Simulation summary

With ωB97M-V/SMD//B3LYP-D4 with 12 explicit outer waters, we obtain for the aqueous equilibrium [Ga(C2H7NO)(H2O)4]³⁺ + C2H7NO ⇌ [Ga(C2H7NO)(C2H8NO)(OH)(H2O)2]³⁺ + H2O (ligand, in any protonation state: ethanolamine) (remark: this method missed its lab check; the method's mean absolute error on like measurements is 1.8 log units) a log₁₀ K$_{bind}$ (25 °C) of 3.3 and a standard Gibbs energy of reaction (Δ$_r$G°) at 25 °C of -18.8 kJ mol⁻¹.